Compound	Space group	Theory	ε_elec from r2SCAN
Sn₂Ga₃InBe₂As₈	P-4	r2SCAN	11.65